Calculated properties

Formula & Space group & System & Functional & Isotropic HFCC for ¹³C [MHz] & ¹³C anisotropic hyperfine parameter b (A∥ = a + 2b) [MHz] & net spin within the atom's Voronoi cell [electrons] \\
\hline
C & Fd-3m, no. 227 & Fe_C center, charge -1, spin 1/2, about C3v symmetry, nucleus: C with 3 C at 1.49 Å and 1 Fe at 1.75 Å, 1.75 Å from the atom with the most spin & PBEsol on HSE06 geometries & 0.45 & 19.5 & 0.150 \\
4H-SiC & P63mc & Nb on Si's site, 4H polytype, charge -1, spin 1, on the quasi-cubic site of Si, about C3v symmetry, nucleus: C with 4 Si at 1.88 Å, 4.24 Å from the atom with the most spin, mean of 6 alike & DD-PBE0 on HSE06 geometries & 5.25 & 0.44 & 0.008 \\